Simulation summary

When MgAg2Zn (Fm-3m) is calculated with DFT (LDA), the bulk modulus B$_0$ is 105 GPa. We ran DFT (r2SCAN) on As$_2$AuIn$_3$Te$_2$ (No. 115) (at 2 GPa) and found that its lattice parameter a is 4.371 Å, its lattice parameter c is 12.50 Å, its crystallographic density D$_x$ is 6.580 g/cm^3, its mean nearest-neighbour distance is 2.655 Å, its minimum first-shell distance around In is 2.631 Å and its longest In bond length in the first coordination shell is 2.792 Å.